Simulation summary

compound  system  functional  remark  infrared intensity (per cell, field normal to the surface) [km/mol]
amorphous SiO₂ slab bearing 4.1 OH per square nanometer of surface  band of the wag of CH2 bonded to two C (one mode per cell) at the reacting site after the step O-H* + O-Si(nPr)Cl2* → (O)2Si(nPr)Cl* + HCl (earlier: Si(nPr)Cl3 binds at O-H and loses Cl as HCl), in-plane cell area of 1.5 nm²  r²SCAN+rVV10  not checked against measurements; one small patch, and a learned potential made the glass; the product may have lower forms  1.4
otherwise H-passivated (111) surface of Si  band of the antisymmetric Si-H stretch of SiH2 bonded to Cl and Si (one mode per cell) at the reacting site after the step SiH2Cl2(g) → SiH2Cl* + Cl* (at two neighbouring top atoms (bare Si and bare Si)), in-plane cell area of 1.2 nm²  PBEsol  not checked against measurements; the product may have lower forms  1.3